| Compound | Space group | Case | Functional | Remark | Result |
|---|---|---|---|---|---|
| B1 LaTe | - | - | DFT (PBEsol) | - | D(E) averaged from about 0.2 eV below to about 0.2 eV above E_F 0.679 states/eV per atom; ⟨v_F⟩ 6.541 10⁵ m/s; Voigt–Reuss–Hill shear modulus 23.13 GPa; Young's modulus (Voigt–Reuss–Hill average) 61.74 GPa; elastic constant C11 160.9 GPa; elastic constant C12 12.93 GPa |
| Hf4ZnSi | I422 | - | DFT (PBE) | - | D(E) averaged from about 0.2 eV below to about 0.2 eV above E_F 1.023 states/eV per atom |
| rocksalt NbC | Fm-3m | - | DFT (PBEsol) | - | D(E) averaged from about 0.2 eV below to about 0.2 eV above E_F 0.362 states/eV per atom; ⟨v_F⟩ 8.169 10⁵ m/s |
| FeSi2 | P4/mmm | - | DFT (PBE) | - | D(E) averaged from about 0.2 eV below to about 0.2 eV above E_F 0.360 states/eV per atom |
| FeNi2Pt | Pmmm | - | DFT (PBEsol) | - | D(E) averaged from about 0.2 eV below to about 0.2 eV above E_F 1.078 states/eV per atom; ⟨v_F⟩ 2.657 10⁵ m/s; spin polarization P close to the Fermi level -55.11 %; maximum local spin moment 2.822 μ_B |
| HgGaTe2 | R-3m | - | DFT (r2SCAN) | doubtful | D(E) averaged from about 0.2 eV below to about 0.2 eV above E_F 0.198 states/eV per atom |
| W2NbGeSi5 | Cm | - | DFT (PBEsol) | - | D(E) averaged from about 0.2 eV below to about 0.2 eV above E_F 0.268 states/eV per atom |
| Nd2NiO4 | I4/mmm | at a pressure of 3 GPa | DFT (PBE) | not the ground state; doubtful | D(E) averaged from about 0.2 eV below to about 0.2 eV above E_F 0.509 states/eV per atom; spin polarization P close to the Fermi level 48.76 % |
| GeSiCSn | Pmm2 | at 4 GPa | DFT-LDA | - | D(E) averaged from about 0.2 eV below to about 0.2 eV above E_F 0.257 states/eV per atom; ⟨v_F⟩ 8.543 10⁵ m/s |
| NaNbNCl | P-6m2 | - | DFT (r2SCAN) | doubtful: the k-mesh, or the interpolation on it, may be too coarse | D(E) averaged from about 0.2 eV below to about 0.2 eV above E_F 0.475 states/eV per atom |
| Al3AgSn | Cm | at a pressure of 10 GPa | rSCAN | - | D(E) averaged from about 0.2 eV below to about 0.2 eV above E_F 0.337 states/eV per atom |
| CuSiSb2 | P4/mmm | at a pressure of 2 GPa | AM05 | - | D(E) averaged from about 0.2 eV below to about 0.2 eV above E_F 0.490 states/eV per atom |
| SrCo2ZrO6 | P4/mmm | at a pressure of 12 GPa | AM05 | doubtful | D(E) averaged from about 0.2 eV below to about 0.2 eV above E_F 0.456 states/eV per atom |
| PdNi3Ge4 | Pm | -2.4% biaxial strain parallel to (010) | DFT-LDA | - | D(E) averaged from about 0.2 eV below to about 0.2 eV above E_F 0.277 states/eV per atom; strain energy 7.172 meV/atom; average in-plane stress (tensile positive) -3.525 GPa |
| Fe3TeO6 | R3 | - | DFT (PBE) | - | D(E) averaged from about 0.2 eV below to about 0.2 eV above E_F 0.730 states/eV per atom; spin polarization P close to the Fermi level -36.91 %; maximum local spin moment 3.654 μ_B |
| Hg6PSb | P-6m2 | - | PBE+D3(BJ) | - | D(E) averaged from about 0.2 eV below to about 0.2 eV above E_F 0.467 states/eV per atom |